In2Ga2SbBi3 (Pm), -1.2% biaxial strain in the (001) plane by MACE-MPA-0 (machine-learned potential) => energy relative to the unstrained structure 0.713 meV/atom, direction-averaged in-plane stress σ_ip (positive for tension) -0.316 GPa
SiGe₇ (P3m1), ε_[0001] = -1.5%, uniaxial by GFN1-xTB (tight binding) => energy relative to the unstrained structure 1.920 meV/atom, axial stress under uniaxial loading (tensile positive) -1.713 GPa
RuZrN₂ (R3̄m), strained +2.4% in shear between [0001] and [11̄00] by BLYP => energy relative to the unstrained structure 3.372 meV/atom, τ 3.981 GPa
SnGeO₄ (P2/c), (001) biaxial strain, ε = +1% by GGA-PBE => energy relative to the unstrained structure 2.063 meV/atom, direction-averaged in-plane stress σ_ip (positive for tension) 3.224 GPa